Relaxed structures from a DFT study of Si on Hf's site near the interface of monoclinic HfO2(001) on amorphous SiO2

They can include metastable forms and reference structures, such as a clean host or a free molecule. Learned potentials proposed many of the starting structures, and made any amorphous part.

A periodic cell (Hf49O178Si40), relaxed in r2SCAN:
267
Lattice="11.4649 0 0 0.1224 11.5557 0 0 0 26.6217" pbc="T T T"
O 0.494 3.984 0.029
O 10.475 1.78 0.08
O 7.912 8.848 0.143
O 3.389 11.17 0.067
O 6.134 4.18 0.225
Si 3.907 6.546 0.435
O 2.973 7.98 0.38
O 2.772 2.206 0.484
O 9.636 5.279 0.539
O 0.757 9.156 0.515
O 7.443 0.227 0.629
O 5.427 7.048 0.6
Hf 5.663 11.404 0.694
Hf 9.997 8.98 0.971
Hf 0.766 2.206 1.206
Hf 7.736 4.511 1.198
Hf 4.696 3.265 1.3
Hf 9.104 0.79 1.406
O 3.668 5.216 1.408
Hf 0.128 5.553 1.566
Hf 2.374 10.044 1.635
Hf 6.765 7.99 1.67
O 1.171 0.284 1.779
O 8.276 2.705 1.777
O 5.805 9.732 1.881
O 10.625 7.342 1.988
O 5.447 1.532 2.317
O 7.698 6.183 2.42
O 10.092 10.695 2.397
O 0.912 3.763 2.522
O 10.782 1.762 2.721
O 8.581 8.667 2.702
O 6.252 4.064 2.768
O 3.202 8.552 2.781
O 3.867 11.067 2.752
O 1.559 6.279 2.881
O 3.525 3.012 3.108
O 10.279 5.113 3.221
O 8.112 0.588 3.281
O 1.126 9.764 3.285
O 5.839 7.605 3.469
Hf 0.177 0.033 3.656
Hf 7.112 2.332 3.651
Hf 2.535 4.708 3.727
Hf 9.479 6.982 3.699
Hf 4.792 9.402 3.767
Hf 3.942 1.166 3.962
Hf 10.824 3.377 4.142
Hf 6.273 5.716 4.148
Hf 8.643 10.319 4.091
Hf 1.76 7.962 4.16
O 1.913 0.872 4.365
O 8.826 3.06 4.491
O 4.278 5.43 4.452
O 6.644 10.06 4.454
O 11.184 7.59 4.57
O 5.825 1.358 4.992
O 1.284 3.707 5.086
O 8.192 5.956 5.091
O 10.516 10.591 5.055
O 3.662 8.268 5.241
O 11.136 1.508 5.339
O 4.338 10.78 5.342
O 6.571 3.815 5.356
O 2.047 6.124 5.44
O 8.917 8.421 5.371
O 3.565 2.141 5.841
O 1.341 9.015 5.929
O 8.255 11.338 5.921
O 10.472 4.407 5.955
O 5.94 6.611 6.043
Hf 1.579 1.77 6.274
Hf 8.451 4.087 6.331
Hf 10.823 8.652 6.341
Hf 6.257 10.991 6.281
Hf 3.916 6.399 6.393
Hf 9.881 0.448 6.707
Hf 5.294 2.784 6.695
Hf 0.743 5.097 6.795
Hf 7.679 7.375 6.779
Hf 3.098 9.683 6.759
O 2.126 11.49 7.028
O 8.948 2.269 7.121
O 4.358 4.564 7.141
O 6.689 9.15 7.095
O 11.298 6.891 7.24
O 6.187 1.083 7.634
O 10.862 10.308 7.647
O 1.631 3.381 7.698
O 8.56 5.68 7.76
O 3.988 7.975 7.806
O 4.766 10.545 7.932
O 0.08 1.319 7.951
O 6.994 3.658 7.981
O 9.332 8.223 8.034
O 2.427 5.941 8.051
O 8.804 0.11 8.517
O 4.241 2.444 8.512
O 1.991 9.33 8.516
O 11.136 4.736 8.625
O 6.651 7.057 8.683
Hf 7.894 1.904 8.894
Hf 5.655 8.831 8.948
Hf 1.069 11.144 8.875
Hf 3.31 4.234 8.973
Hf 10.215 6.546 9.075
Hf 4.688 0.624 9.275
Hf 0.146 2.918 9.37
Hf 7.089 5.229 9.431
Hf 9.371 9.863 9.356
Hf 2.486 7.58 9.465
O 2.692 0.273 9.664
O 7.386 9.551 9.729
O 9.621 2.466 9.862
O 5.085 4.908 9.862
O 0.517 7.125 9.927
O 6.577 0.86 10.238
O 11.252 10.151 10.207
O 2.012 3.197 10.297
O 8.953 5.402 10.404
O 4.426 7.754 10.409
O 7.318 3.315 10.529
O 5.125 10.252 10.514
O 0.448 1.015 10.552
O 2.823 5.622 10.643
O 9.681 7.936 10.739
O 4.305 1.644 11.061
O 2.103 8.858 11.12
O 8.96 10.977 11.137
O 11.243 3.889 11.261
Hf 2.306 1.222 11.527
O 6.71 6.133 11.533
Hf 9.205 3.648 11.591
Hf 4.705 5.934 11.638
Hf 7.054 10.47 11.602
Hf 0.111 8.263 11.723
Hf 6.122 2.208 11.788
Hf 10.746 11.548 11.839
Hf 3.852 9.477 11.908
Hf 1.549 4.604 12.034
Hf 8.415 7.046 12.387
O 7.528 8.775 12.384
O 3.021 11.16 12.354
O 5.002 3.859 12.496
O 1.465 6.891 12.583
O 10.986 9.846 12.722
O 9.633 1.669 12.794
O 2.53 2.897 12.845
O 7.2 0.681 12.873
O 7.599 3.086 13.044
O 4.01 7.722 13.013
O 9.354 4.939 13.11
O 5.456 10.508 13.087
O 0.681 0.658 13.164
O 10.491 7.072 13.174
O 3.288 5.397 13.281
Si 3.988 3.1 13.546
O 4.768 1.591 13.604
Si 8.241 1.718 13.642
Si 2.72 6.89 13.601
O 0.481 4.786 13.665
Si 10.592 5.588 13.955
Si 5.027 0.046 14.242
O 1.596 9.821 14.272
O 8.12 6.952 14.378
Si 0.829 11.289 14.482
O 3.871 3.496 15.064
O 2.312 7.4 15.085
O 3.93 11.014 15.085
O 10.797 11.022 15.103
O 8.199 1.682 15.266
O 6.136 0.244 15.39
Si 1.605 8.79 15.54
O 10.431 5.391 15.562
O 8.948 9.143 15.632
O 1.536 0.419 15.719
Si 8.253 7.665 15.8
O 11.517 8.609 15.931
Si 10.369 9.766 16.05
Si 6.895 1.38 16.235
Si 2.906 11.118 16.315
O 5.997 2.731 16.439
O 6.779 7.791 16.429
Si 4.603 3.578 16.489
O 2.426 9.598 16.697
O 4.772 5.161 16.753
O 9.072 6.908 17.012
Si 10.294 5.858 17.105
O 3.54 2.973 17.535
O 3.44 0.316 17.572
O 0.2 6.569 17.598
O 10.344 10.273 17.572
O 7.237 0.767 17.694
O 4.597 7.707 17.691
Si 6.119 8.292 17.798
O 6.393 9.874 17.849
Si 4.234 6.137 17.935
O 2.661 5.981 18.169
O 10.055 4.697 18.262
Si 3.117 1.682 18.392
O 1.549 1.692 18.749
Si 7.086 11.059 18.705
Si 1.243 6.377 18.81
Si 10.129 10.567 19.133
O 5.051 5.617 19.231
O 6.698 7.678 19.201
O 8.52 10.679 19.378
O 10.788 0.371 19.506
O 4.048 1.719 19.696
Si 10.751 4.388 19.732
O 1.382 7.734 19.658
O 0.689 5.199 19.77
Si 0.433 1.466 19.907
O 5.981 11.333 19.852
O 11.071 2.84 20.032
O 10.802 9.389 20.036
Si 6.191 6.403 20.056
O 7.433 5.434 20.36
O 1.88 10.138 20.504
Si 0.803 8.916 20.57
Si 4.89 0.762 20.679
O 9.838 4.864 20.989
O 1.24 1.007 21.264
O 5.951 1.67 21.48
O 5.476 6.782 21.474
O 3.751 0.002 21.58
Si 8.365 5 21.609
Si 2.268 11.246 21.637
O 5.28 4.136 21.947
O 0.712 8.446 22.127
O 7.801 3.57 22.2
Si 6.303 2.952 22.37
Si 5.042 5.632 22.525
O 8.281 6.167 22.756
O 3.516 5.688 22.997
O 1.831 10.602 23.083
Si 0.922 9.288 23.499
O 6.045 2.408 23.886
O 5.955 5.781 23.855
Si 7.345 6.56 24.043
O 10.932 9.718 24.039
O 10.147 0.606 24.305
O 1.631 4.695 24.337
O 7.049 8.12 24.308
O 11.231 2.919 24.388
Si 3.176 5.051 24.447
O 8.365 10.287 24.489
O 3.538 1.273 24.588
O 10.595 5.407 24.728
O 1.599 8.403 24.685
Si 9.888 10.661 24.81
Si 4.78 2.319 24.865
O 4.046 3.752 24.858
Si 0.267 4.314 25.056
Si 11.081 1.547 25.183
Si 7.281 9.392 25.308
O 8.079 5.977 25.376
O 3.549 6.132 25.545
O 1.106 0.988 25.647
O 5.968 10.233 25.697
Si 9.652 6.186 25.783
Si 2.728 0.97 25.971
O 10.039 7.72 25.974
Si 1.485 7.968 26.251
O 5.204 1.812 26.362
O 10.044 10.7 26.428
O 0.902 6.521 26.591

A periodic cell (Hf49O178Si40), relaxed in r2SCAN:
267
Lattice="11.4649 0 0 0.1224 11.5557 0 0 0 26.6217" pbc="T T T"
O 3.371 11.239 0.017
O 10.44 1.756 0.088
O 7.8 8.796 0.059
O 6.119 4.234 0.287
O 2.971 8.083 0.346
O 2.756 2.262 0.495
O 9.596 5.274 0.484
O 7.408 0.27 0.601
O 0.66 9.342 0.688
Hf 5.654 11.398 0.66
O 5.336 7.123 0.854
Hf 10.223 8.977 0.94
Hf 0.742 2.209 1.186
Hf 7.752 4.494 1.229
Hf 9.093 0.741 1.397
Hf 4.709 3.262 1.351
Si 3.832 7.03 1.394
Hf 0.102 5.552 1.524
Hf 2.303 10.032 1.471
O 3.582 5.419 1.721
Hf 6.879 8.026 1.675
O 1.194 0.288 1.757
O 8.279 2.678 1.794
O 5.868 9.754 1.885
O 10.596 7.288 1.999
O 5.411 1.519 2.3
O 7.724 6.165 2.437
O 10.145 10.69 2.427
O 0.913 3.773 2.485
O 3.424 8.118 2.635
O 10.808 1.739 2.725
O 8.621 8.667 2.74
O 6.259 4.038 2.803
O 3.86 10.955 2.757
O 1.459 6.283 2.915
O 3.525 3.004 3.118
O 10.249 5.069 3.194
O 8.099 0.544 3.264
O 1.376 9.742 3.326
O 5.938 7.619 3.533
Hf 0.221 0 3.642
Hf 7.141 2.309 3.664
Hf 2.552 4.724 3.695
Hf 9.476 6.956 3.701
Hf 4.861 9.392 3.766
Hf 3.947 1.112 3.945
Hf 10.84 3.362 4.127
Hf 8.682 10.297 4.093
Hf 6.294 5.715 4.165
Hf 1.732 7.917 4.186
O 1.934 0.865 4.349
O 8.841 3.018 4.509
O 4.292 5.43 4.475
O 6.656 10.054 4.459
O 11.188 7.589 4.577
O 5.837 1.337 4.98
O 10.561 10.555 5.049
O 1.287 3.687 5.068
O 8.204 5.935 5.11
O 3.644 8.294 5.181
O 11.156 1.474 5.326
O 4.366 10.775 5.339
O 6.591 3.796 5.373
O 2.058 6.108 5.44
O 8.925 8.405 5.389
O 3.581 2.109 5.83
O 10.482 4.396 5.944
O 8.281 11.324 5.917
O 1.343 8.956 5.965
O 5.949 6.596 6.064
Hf 1.592 1.765 6.26
Hf 8.464 4.071 6.341
Hf 6.275 10.987 6.286
Hf 3.928 6.381 6.392
Hf 10.82 8.636 6.363
Hf 9.901 0.438 6.705
Hf 5.299 2.77 6.686
Hf 3.105 9.679 6.74
Hf 0.748 5.075 6.788
Hf 7.688 7.363 6.788
O 2.122 11.473 7.008
O 8.972 2.258 7.132
O 4.363 4.553 7.139
O 6.701 9.143 7.097
O 11.296 6.865 7.24
O 6.202 1.077 7.63
O 1.641 3.37 7.689
O 10.87 10.297 7.651
O 8.569 5.668 7.77
O 3.999 7.975 7.778
O 0.092 1.309 7.947
O 4.774 10.541 7.926
O 7.008 3.645 7.989
O 9.342 8.21 8.044
O 2.438 5.932 8.051
O 8.814 0.099 8.517
O 4.25 2.436 8.506
O 2.015 9.33 8.519
O 11.141 4.718 8.621
O 6.66 7.051 8.692
Hf 7.906 1.894 8.898
Hf 5.66 8.825 8.943
Hf 1.078 11.133 8.872
Hf 3.316 4.224 8.973
Hf 10.222 6.53 9.078
Hf 4.697 0.618 9.271
Hf 0.151 2.904 9.368
Hf 7.095 5.219 9.435
Hf 9.377 9.855 9.361
Hf 2.491 7.573 9.457
O 2.7 0.273 9.652
O 7.389 9.548 9.727
O 9.629 2.451 9.871
O 5.089 4.896 9.863
O 0.525 7.114 9.924
O 6.584 0.853 10.239
O 11.26 10.144 10.206
O 2.015 3.189 10.29
O 8.959 5.395 10.412
O 4.427 7.747 10.397
O 0.455 1.004 10.548
O 7.327 3.307 10.534
O 5.13 10.245 10.511
O 2.828 5.612 10.646
O 9.687 7.929 10.738
O 4.311 1.642 11.054
O 2.107 8.846 11.119
O 8.965 10.967 11.141
O 11.248 3.88 11.261
Hf 2.312 1.216 11.519
O 6.711 6.123 11.529
Hf 9.211 3.636 11.596
Hf 4.706 5.924 11.64
Hf 7.056 10.463 11.603
Hf 0.116 8.255 11.721
Hf 6.126 2.202 11.789
Hf 10.753 11.541 11.839
Hf 3.856 9.468 11.902
Hf 1.55 4.599 12.034
O 3.025 11.152 12.342
Hf 8.418 7.035 12.377
O 7.528 8.764 12.376
O 5.004 3.855 12.503
O 1.468 6.884 12.587
O 10.997 9.839 12.719
O 9.635 1.66 12.8
O 2.53 2.891 12.833
O 7.203 0.673 12.875
O 7.602 3.078 13.047
O 4.015 7.71 13.006
O 9.358 4.931 13.111
O 5.456 10.499 13.09
O 0.69 0.66 13.158
O 10.492 7.066 13.17
O 3.289 5.389 13.29
Si 3.984 3.09 13.543
O 4.77 1.584 13.591
Si 8.243 1.71 13.646
Si 2.724 6.885 13.603
O 0.482 4.78 13.666
Si 10.595 5.585 13.953
Si 5.026 0.043 14.24
O 1.604 9.832 14.272
O 8.11 6.941 14.364
Si 0.834 11.297 14.479
O 3.837 3.45 15.068
O 2.319 7.411 15.084
O 3.924 11.028 15.087
O 10.797 11.028 15.086
O 8.197 1.681 15.271
O 6.132 0.25 15.389
Si 1.612 8.801 15.54
O 10.434 5.402 15.56
O 8.953 9.136 15.595
O 1.53 0.429 15.723
Si 8.241 7.669 15.778
O 11.522 8.621 15.928
Si 10.365 9.77 16.029
Si 6.884 1.391 16.234
Si 2.905 11.133 16.32
O 5.992 2.749 16.423
O 6.765 7.824 16.397
Si 4.588 3.582 16.479
O 4.729 5.177 16.693
O 2.428 9.612 16.7
O 9.042 6.906 16.998
Si 10.274 5.867 17.099
O 10.31 10.287 17.545
O 3.439 0.335 17.576
O 3.554 2.991 17.561
O 0.164 6.595 17.608
O 7.208 0.783 17.698
O 4.58 7.717 17.654
Si 6.1 8.304 17.771
O 6.368 9.886 17.847
Si 4.207 6.149 17.887
O 2.634 6.005 18.139
O 10.038 4.697 18.246
Si 3.12 1.697 18.408
Si 7.062 11.069 18.704
O 1.549 1.708 18.753
Si 1.222 6.386 18.804
Si 10.108 10.576 19.108
O 5.034 5.605 19.166
O 6.679 7.67 19.165
O 8.502 10.692 19.367
O 10.781 0.372 19.481
O 4.045 1.723 19.718
Si 10.734 4.391 19.716
O 1.363 7.729 19.673
O 0.678 5.192 19.751
Si 0.418 1.473 19.894
O 5.966 11.337 19.861
O 11.046 2.841 20.018
Si 6.166 6.386 20.003
O 10.774 9.389 20
O 7.405 5.412 20.302
O 1.844 10.141 20.501
Si 0.765 8.922 20.56
Si 4.871 0.751 20.702
O 9.816 4.876 20.965
O 1.214 1.014 21.257
O 5.43 6.761 21.412
O 5.924 1.625 21.552
Si 8.331 4.997 21.563
Si 2.233 11.248 21.633
O 3.841 11.543 21.581
O 5.28 4.12 21.867
O 0.64 8.471 22.119
O 7.79 3.561 22.162
Si 6.29 2.957 22.362
Si 4.995 5.603 22.454
O 8.208 6.175 22.692
O 3.448 5.582 22.868
O 1.784 10.616 23.08
Si 0.895 9.29 23.498
O 5.878 5.787 23.802
O 6.014 2.535 23.911
Si 7.274 6.57 23.98
O 10.934 9.685 24.124
O 1.553 4.499 24.206
O 6.946 8.127 24.227
O 10.124 0.561 24.298
Si 3.049 5.044 24.342
O 11.035 2.913 24.378
O 8.33 10.245 24.436
O 3.511 1.427 24.578
O 1.659 8.387 24.604
O 10.596 5.455 24.695
Si 9.834 10.632 24.818
Si 4.758 2.457 24.901
O 4.037 3.913 24.956
Si 0.186 4.275 25.001
Si 11.015 1.537 25.18
O 8.046 5.998 25.294
O 3.121 6.305 25.314
Si 7.211 9.377 25.252
O 1.086 1.075 25.631
O 5.923 10.271 25.639
Si 9.606 6.206 25.738
Si 2.021 7.386 25.814
Si 2.714 1.058 25.951
O 9.994 7.726 25.976
O 5.182 1.881 26.373
O 9.916 10.721 26.439
O 0.455 3.974 26.595
O 0.898 6.563 26.594

A periodic cell (Hf49O178Si40, charge +2), relaxed in r2SCAN:
267
Lattice="11.4649 0 0 0.1224 11.5557 0 0 0 26.6217" pbc="T T T"
O 1.006 6.522 0.039
O 3.406 11.189 0.02
O 10.508 1.796 0.094
O 0.512 3.989 0.072
O 8.049 8.756 0.083
O 6.239 4.091 0.273
O 2.799 2.195 0.537
O 9.655 5.339 0.498
O 0.708 9.14 0.483
O 5.628 6.834 0.636
O 7.485 0.184 0.654
Si 4.079 6.417 0.661
Hf 5.704 11.38 0.69
O 3.244 7.883 1.095
Hf 9.965 9.079 1.091
Hf 0.794 2.205 1.223
Hf 7.8 4.48 1.258
Hf 9.14 0.802 1.421
Hf 4.775 3.173 1.358
Hf 2.331 10.106 1.53
O 3.784 5.095 1.57
Hf 0.155 5.536 1.599
Hf 6.845 7.956 1.672
O 1.168 0.238 1.757
O 8.351 2.677 1.81
O 5.854 9.678 1.859
O 10.605 7.356 1.961
O 5.479 1.436 2.346
O 10.15 10.662 2.409
O 0.936 3.739 2.545
O 7.76 6.163 2.469
O 3.275 8.319 2.49
O 10.837 1.711 2.742
O 8.584 8.675 2.722
O 3.849 10.943 2.735
O 6.313 4.005 2.802
O 1.594 6.226 2.884
O 3.569 2.933 3.147
O 10.289 5.087 3.203
O 8.169 0.557 3.294
O 1.269 9.715 3.272
O 5.857 7.565 3.428
Hf 0.226 0.004 3.702
Hf 7.158 2.293 3.712
Hf 2.58 4.639 3.746
Hf 9.467 6.942 3.717
Hf 4.891 9.387 3.748
Hf 3.973 1.09 3.999
Hf 8.668 10.306 4.146
Hf 10.854 3.347 4.173
Hf 6.302 5.678 4.177
Hf 1.687 7.883 4.168
O 1.948 0.821 4.36
O 8.862 3.024 4.513
O 4.309 5.382 4.459
O 6.656 10.033 4.45
O 11.186 7.534 4.577
O 5.863 1.325 5.014
O 3.611 8.29 5.041
O 1.317 3.662 5.098
O 8.215 5.93 5.109
O 10.557 10.558 5.053
O 11.172 1.473 5.34
O 4.38 10.758 5.321
O 6.605 3.791 5.376
O 2.064 6.092 5.433
O 8.934 8.397 5.364
O 3.595 2.084 5.848
O 1.336 8.943 5.931
O 8.275 11.303 5.931
O 10.498 4.385 5.951
O 5.944 6.618 6.011
Hf 1.601 1.749 6.305
Hf 6.262 10.977 6.324
Hf 8.476 4.061 6.372
Hf 3.928 6.355 6.387
Hf 10.818 8.618 6.383
Hf 9.903 0.429 6.745
Hf 5.315 2.763 6.725
Hf 3.093 9.662 6.718
Hf 0.761 5.07 6.827
Hf 7.685 7.352 6.804
O 2.13 11.45 7.005
O 8.974 2.245 7.136
O 4.375 4.551 7.138
O 6.706 9.135 7.084
O 11.309 6.86 7.245
O 6.203 1.055 7.647
O 10.873 10.273 7.648
O 1.648 3.348 7.705
O 4 7.97 7.706
O 8.569 5.655 7.765
O 4.766 10.528 7.913
O 0.1 1.286 7.951
O 7.009 3.626 7.993
O 2.446 5.915 8.046
O 9.336 8.195 8.028
O 8.82 0.087 8.521
O 4.257 2.431 8.514
O 2.017 9.309 8.492
O 11.149 4.707 8.626
O 6.646 7.034 8.662
Hf 7.905 1.881 8.927
Hf 5.651 8.816 8.944
Hf 1.085 11.112 8.893
Hf 3.319 4.216 8.999
Hf 10.216 6.518 9.097
Hf 4.688 0.604 9.296
Hf 0.152 2.891 9.396
Hf 9.371 9.831 9.381
Hf 7.09 5.213 9.46
Hf 2.479 7.564 9.465
O 2.695 0.266 9.656
O 7.376 9.537 9.716
O 9.63 2.437 9.871
O 5.088 4.882 9.864
O 0.522 7.097 9.925
O 6.582 0.847 10.248
O 11.26 10.136 10.203
O 2.022 3.182 10.303
O 8.964 5.379 10.399
O 4.421 7.74 10.363
O 7.328 3.297 10.542
O 5.122 10.24 10.503
O 0.454 0.996 10.551
O 2.828 5.609 10.645
O 9.682 7.93 10.718
O 4.307 1.629 11.064
O 2.105 8.839 11.103
O 8.961 10.956 11.135
O 11.248 3.861 11.266
Hf 2.303 1.217 11.547
O 6.708 6.116 11.506
Hf 9.208 3.62 11.614
Hf 7.048 10.465 11.609
Hf 4.699 5.911 11.651
Hf 0.109 8.249 11.727
Hf 6.121 2.196 11.81
Hf 10.747 11.54 11.848
Hf 3.854 9.467 11.904
Hf 1.548 4.595 12.055
O 3.016 11.141 12.335
Hf 8.398 7.032 12.402
O 7.511 8.761 12.364
O 5 3.858 12.494
O 1.46 6.878 12.582
O 10.986 9.831 12.709
O 9.631 1.661 12.795
O 7.207 0.667 12.876
O 2.536 2.891 12.857
O 4.012 7.694 12.982
O 0.697 0.659 13.148
O 7.6 3.07 13.057
O 9.341 4.941 13.097
O 5.448 10.511 13.08
O 10.473 7.071 13.165
O 3.279 5.387 13.285
O 4.772 1.593 13.607
Si 3.993 3.104 13.564
Si 2.716 6.885 13.601
Si 8.244 1.701 13.659
O 0.463 4.78 13.663
Si 10.577 5.588 13.95
Si 5.029 0.042 14.252
O 1.6 9.83 14.26
O 8.061 6.937 14.364
Si 0.837 11.299 14.478
O 10.788 11.034 15.049
O 3.893 3.524 15.073
O 2.311 7.413 15.074
O 3.922 11.019 15.082
O 8.206 1.667 15.278
O 6.143 0.235 15.389
O 10.398 5.405 15.544
Si 1.599 8.802 15.534
O 8.944 9.127 15.546
O 1.532 0.425 15.719
Si 8.208 7.68 15.778
O 11.508 8.632 15.913
Si 10.344 9.777 15.993
Si 6.895 1.372 16.246
Si 2.903 11.121 16.32
O 6 2.723 16.439
O 6.743 7.872 16.406
Si 4.614 3.579 16.508
O 2.418 9.604 16.694
O 4.81 5.151 16.807
O 9.006 6.907 16.988
Si 10.237 5.867 17.085
O 3.532 2.968 17.53
O 10.258 10.319 17.496
O 3.438 0.316 17.576
O 0.123 6.6 17.59
O 4.549 7.712 17.649
O 7.222 0.766 17.706
Si 6.058 8.324 17.78
Si 4.183 6.15 17.925
O 6.294 9.91 17.879
O 2.599 5.971 18.058
O 10.014 4.676 18.208
Si 3.093 1.683 18.387
O 1.52 1.678 18.72
Si 7.045 11.069 18.721
Si 1.206 6.36 18.756
Si 10.08 10.56 19.068
O 6.632 7.696 19.181
O 4.906 5.696 19.302
O 8.481 10.649 19.367
O 10.751 0.348 19.472
O 1.391 7.698 19.63
O 4 1.729 19.709
Si 10.721 4.364 19.666
O 0.663 5.168 19.708
Si 0.393 1.449 19.864
O 10.778 9.351 19.906
O 5.986 11.39 19.9
O 11.028 2.82 19.992
Si 6.115 6.443 20.056
O 7.346 5.44 20.305
Si 0.763 8.9 20.475
O 1.843 10.119 20.461
Si 4.841 0.783 20.698
O 9.791 4.853 20.906
O 1.188 0.986 21.232
Si 8.325 5.016 21.514
O 5.49 6.835 21.521
O 5.836 1.716 21.557
Si 2.222 11.231 21.589
O 3.824 11.542 21.575
O 5.19 4.202 22.027
O 0.59 8.453 22.04
O 7.737 3.622 22.162
Si 6.243 3.018 22.383
Si 5.063 5.713 22.597
O 8.321 6.217 22.642
O 1.769 10.575 23.043
O 3.598 5.869 23.221
Si 0.801 9.3 23.389
O 6.055 2.526 23.934
O 6.06 5.819 23.881
Si 7.431 6.643 23.929
O 10.827 9.767 23.966
O 7.115 8.199 24.203
O 10.153 0.671 24.323
O 11.329 2.94 24.4
O 1.769 4.715 24.469
O 8.324 10.406 24.527
O 3.538 1.447 24.599
O 1.342 8.338 24.613
Si 3.274 5.2 24.652
O 10.73 5.425 24.711
Si 9.861 10.736 24.801
Si 4.817 2.435 24.931
O 4.158 3.909 25.115
Si 0.375 4.311 25.085
Si 11.122 1.576 25.194
O 8.228 6.171 25.27
Si 7.322 9.387 25.287
O 1.135 1 25.671
Si 9.755 6.183 25.727
O 3.519 6.31 25.79
O 5.989 10.139 25.761
O 10.399 7.729 25.884
Si 2.762 1.023 25.96
Si 0.641 7.922 26.006
O 5.232 1.777 26.383
O 10.059 10.702 26.424
